Computed values

amorphous In-Ga oxide (In:Ga = 2:1), In atom (with a share of the trapped electrons; neighbours O at 2.17, 2.23, 2.23 and 2.28 Å; nearest metal In at 3.07 Å; 5.59 Å from the defect) at interstitial H (charge -1; as a hydroxyl; nearest metals In at 2.6 Å, In at 2.6 Å, Ga at 2.8 Å, Ga at 2.9 Å and In at 2.9 Å) by LAK ΔSCF on r2SCAN geometries (remark: not checked against measurements; a learned potential made the glass; it may ionize in a larger cell; metals trap two of the electrons, and in HSE06 such forms are almost never as stable as charge +1; includes a lasting rearrangement of the glass; without the cell's charged background, about 0.2 eV higher per unit of positive charge) => core-level In 3d binding-energy shift (relative to its element's mean in the defect-free film) -0.60 eV
alpha-quartz silicon dioxide in P3₂21, magnesium–sulfur complex (Mg_Si–S_O), charge +2, C1 symmetry, local vibrational mode: the only one, mainly a stretch of O-S, in a phonon gap by HSE06 at r2SCAN's lattice (remark: its lab check passed, but had no case like this; may lie within the host's longitudinal optical band) => harmonic wavenumber 937 cm-1
AlH(CH₃)₂* → Al(CH₃)₂* + H* step on Al-terminated Al₃Ta(110) at a CH₃O precoverage of 8.6 nm⁻², 1.4 nm² cell by rev-vdW-DF2 (remark: this method missed its lab check on clean surfaces' barriers; the layer has a lower arrangement that the search missed; the surface itself rearranges; the layer rearranges into a higher form than its reference, and a lower one may exist; the barrier may be too low, as DFT didn't follow the whole path; it binds differently on the clean surface) => energy of the transition state less that on the clean surface, both relative to the gas 1.24 eV
a-Ga₂O₃, one N2 molecule, at one cell's bottleneck, in a ring of 5 Ga and 5 O atoms, centred 1.68 Å from the nearest atom of the undisturbed glass, closest contact N to O 2.17 Å by PBE0-D3(BJ) on r2SCAN+rVV10 geometries (remark: not checked against measurements; a learned potential made the glass; for the intact gas, which may also react with the glass; a lower path may be missing) => barrier to permeation (highest point of the easiest path through the glass, relative to the free gas) 4.62 eV, barrier to diffusion (highest point of the easiest path through the glass, relative to the lowest site) 3.73 eV
amorphous SnO2, one Ar atom, at one cell's lowest site, centred 2.71 Å from the nearest atom of the undisturbed glass, closest contact Ar to O 2.81 Å by r2SCAN on r2SCAN+rVV10 geometries (remark: not checked against measurements; a learned potential made the glass) => solution energy (from the free gas, negative if bound) 0.39 eV
β-Si₃N₄(0001) surface terminated with 6.0 NH₂ and 6.0 NH per nm², band of the wag of NH2 bonded to Mo (one mode per cell) at the reacting site after the step N-MoCl4* + NH3 → N-MoCl3(NH2)* + HCl (earlier: MoCl5 binds at N-H and loses Cl as HCl; one surface proton had also moved), 1.5 nm² cell by r2SCAN+rVV10 (remark: such values missed their lab check in r2SCAN+rVV10; the product may have lower forms; less sure, as it couples to atoms that were held) => harmonic wavenumber 507 cm-1, harmonic wavenumber with D in place of H 398 cm-1
wurtzite gallium(III) nitride, manganese–fluorine complex (Mn_Ga–Fᵢ), charge +2, spin 1/2, about Cs symmetry, nucleus: Ga with 4 N at 1.93 to 2.04 Å, 3.24 Å from the atom with the most spin, mean of 2 alike by r2SCAN on HSE06 geometries (remark: may be spin-contaminated) => quadrupole coupling eQVzz/h of ⁶⁹Ga 26.3 MHz, net spin on the atom (in its Voronoi cell) 0.005 electrons
monoclinic ZrO2 in P21/c, Ti on Zr's site next to interstitial O, charge -1, spin 1/2, about C1 symmetry, nucleus: O with 3 Zr at 2.05 to 2.18 Å, 2.53 Å from the atom with the most spin by DD-PBE0 on HSE06 geometries (remark: this charge is never the stable one) => isotropic ¹⁷O hyperfine coupling a -7.32 MHz, axial ¹⁷O hyperfine coupling b (A∥ = a + 2b) -5.97 MHz, net spin on the atom (in its Voronoi cell) 0.033 electrons
cubic carbon in Fd3̄m, carbon–carbon complex (Cᵢ–Cᵢ), charge 0, C1 symmetry, local vibrational mode: the 2nd highest of 5 found about its light atoms by r2SCAN (remark: the defect has a further local mode, which wasn't calculated) => share of the mode's kinetic energy (on the defect's C with the shorter distance to its nearest C) 0.50, share of the mode's kinetic energy (on a C 1.34 Å from the defect's C) 0.21, share of the mode's kinetic energy (on a C 1.28 Å from the defect's C) 0.12, share of the mode's kinetic energy (on a C 1.37 Å from the defect's C) 0.12, share of the mode's kinetic energy (on a nearby C) 0.03, angle of the motion from a ⟨111⟩ direction (for the defect's C with the shorter distance to its nearest C) 7 degrees
6-layer stack of BN in Ab Ca Ab Bc Ab Bc stacking, sites lettered from the bottom, anions in capitals by rev-vdW-DF2 with spin-orbit coupling (remark: not checked against measurements) => share of the conduction band minimum on layer 5 from the bottom 15 %, share of the conduction band minimum on layer 6 from the bottom 4 %
chlorinated alpha-Al₂O₃(0001), terminal Cl at 5.1 per nm² and bridging OH at 5.1 per nm², reaction O-H* + BCl3 → O-BCl2* + HCl (first ligand exchange), 1.37 nm² cell by HSE06-D3(BJ)//r2SCAN+rVV10 => calculated gap of the thin slab with its surface states (before the step) 6.88 eV, highest occupied level of the slab (before the step, relative to vacuum) -9.46 eV, lowest unoccupied level of the slab (before the step, relative to vacuum) -2.58 eV
(112̄0) face of alpha-AlF₃, ligand transfer F* + AlCl(CH3)2 → CH3* + AlFCl(CH3), which hands CH3 to a top Al atom (originally bonded to 5 F), 1.39 nm² cell by RPBE//r2SCAN+rVV10 (remark: not checked against measurements) => adsorption energy before reaction (negative if bound) -0.94 eV, reaction energy (from the separated reactants to the separated products) -0.05 eV, reaction energy (from the separated reactants to the adsorbed products, before desorption) -1.02 eV, desorption energy of the gaseous product 0.97 eV
the aqueous cleavage of the Si-O bond of Si(OH)2F-OSiH3 (a cluster model of SiO2) by HF, 1 further explicit water, etchant at 1 mol/L, associative path by PBE0-D3(BJ)/SMD//B3LYP-D4 (remark: this method missed its lab check; in ωB97M-V/SMD it lies below a neighboring minimum, so is no barrier from that side) => Gibbs energy of the third transition state relative to the separated reactants (Si-O breaks, 25 °C) 38.3 kJ/mol
bare monoclinic HfO2(001), surface Hf atom (bonded to 6 O, and to O of the adsorbate; 1.2 Å below the adsorbate-free surface's top heavy atom) beside intact adsorbed RuO4, coverage 0.95 per nm² by r2SCAN ΔSCF on r2SCAN+rVV10 geometries (remark: its lab check passed, but had no case like this; the surface is metastable, as it has a lower form; a bond of the surface opens; less sure for a transition metal in a compound) => core-level Hf 4f7/2 binding-energy shift (relative to the substrate's own line) -0.13 eV, initial-state part of the Hf 4f7/2 shift (relative to the substrate's own line) -0.23 eV, final-state (screening) part of the Hf 4f7/2 shift (relative to the substrate's own line) 0.10 eV
bare Co(0001), Hf atom (bonded to 4 F, and to 2 Co of the surface) of intact adsorbed HfF4, coverage 1.19 per nm² by r2SCAN ΔSCF on r2SCAN+rVV10 geometries (remark: its lab check passed, but had no case like this; its calibration, in a metal, may not carry over; less sure for a transition metal in a compound) => core-level Hf 4f7/2 binding energy (from the Fermi level, calibrated to one measured line) 16.37 eV
fluorinated bixbyite Y2O3(111), with 3.1 bridging F per nm², C atom (in C2H5S; bonded to 3 H and C) of reacted EtSH (split into C2H5S (on Y) and H (on O)), coverage 0.52 per nm² by r2SCAN ΔSCF on r2SCAN+rVV10 geometries (remark: its lab check passed, but had no case like this; other products may be lower) => core-level C 1s binding energy (from the vacuum level of the adsorbate-free surface, calibrated to one measured line) 289.56 eV
SiH₂CH₃ on Ni/Si-terminated NiSi(111) with 0.6 iPr-dad nm⁻² preadsorbed, 1.54 nm² cell, iPr-dad: 1,4-diisopropyl-1,4-diazabutadiene by optB88-vdW//rev-vdW-DF2 (remark: the same calculation in rev-vdW-DF2 missed its lab check on clean surfaces) => formation energy (against CH4(g), SiH4(g) and H2(g)) -0.79 eV
adsorbate-free Au(111) surface, ordered monolayer of the carboxylic acid C8H8O2 (R-COOH → RCOO* + ½ H2, R = benzyl) by rev-vdW-DF2 (remark: not checked against measurements; without the herringbone reconstruction; a small difference, which magnifies errors) => reaction energy per added molecule (on going from 3.43 to 3.92 per nm², negative if favourable) 0.2 eV, reaction energy per added molecule (on going from 3.92 to 4.58 per nm², negative if favourable) 0.4 eV
(0001) slab in vacuum with 7 cation layers cleaved from bulk wurtzite AlN (space group P6_3mc), 2×2 cell, with 3 × (OH⁻ added on the positive face and H⁺ added on the negative face), doped with 1 In for Al per 33 Å² cell, dopants in the outermost cation layer at the polarization's negative face by r2SCAN+rVV10 (remark: not checked against measurements; sensitive to the arrangement of H) => change on doping in the vacuum-level step (polarization's positive face minus polarization's negative face) 0.01 eV
amorphous In-Zn-O with In:Zn = 1:1, Zn atom (bonded to 4 O at 1.89 to 1.98 Å), defect-free, quenched sample 7 by r2SCAN with semicore states (remark: such values missed their lab check; a learned potential made the glass; the sign means little, as η is near 1) => quadrupole coupling C_Q of ⁶⁷Zn -12.8 MHz
pristine GaAs(110), O atom (bonded to C, and to Ga of the surface) of intact adsorbed HCOOH, coverage 0.74 per nm² by HSE06 ΔSCF on r2SCAN+rVV10 geometries (remark: not checked against measurements; less sure, as electrons probably drifted into a level that the hole pulls down) => core-level O 1s binding-energy shift (relative to O bonded to C in gaseous HCOOH) -0.91 eV
the gas-phase ligand exchange Mo(CH2CHCH2)Cp(CO)2 + Al(CH3)3 → Mo(CH3)Cp(CO)2 + Al(CH2CHCH2)(CH3)2 by r2SCAN-D4 on a saddle from the learned potential OrbMol-v2 (remark: not checked against measurements; DFT didn't confirm this saddle) => transition-state electronic energy relative to the separated reactants (singlet path, step 1 of 2) 119.3 kJ/mol
formation of TaCl₄ and GeH₃Cl from TaCl₅ and GeH₃ via gas-phase abstraction by ωB97M-V//ωB97X-D3(BJ) (remark: this method missed its lab check on activation energies; strong spin-orbit coupling is left out) => activation enthalpy at 298 K (from separated reactants, doublet path) -25.5 kJ/mol
the reaction Si2H6* → SiH3SiH2* + H* on Si-terminated tetragonal WSi2(112) precovered with 16.9 F per nm², 1.24 nm² cell by harmonic transition-state theory on r2SCAN+rVV10//rev-vdW-DF2 (remark: the same calculation in rev-vdW-DF2 missed its lab check on clean surfaces' barriers; the surface itself rearranges; the layer rearranges into a lower form than its reference; the layer has a lower arrangement that the search missed; counts from the reactant's rearranged layer; the top may be too high, as its layer is in a higher form than the reactant's; may include a further rebuilding of the surface) => log10 of the forward rate constant in s⁻¹ (200 °C) -3.0, log10 of the forward rate constant in s⁻¹ (300 °C) -0.5, log10 of the forward rate constant in s⁻¹ (400 °C) 1.3, log10 of the backward rate constant in s⁻¹ (300 °C, per site at unit coverages) 3.0